Simulation summary

Q: What does rev-vdW-DF2 give for Co(C2H5)Cl adsorbed on Co(0001)?
A: The Co-Cl bond length of the adsorbed species is 2.19 Å.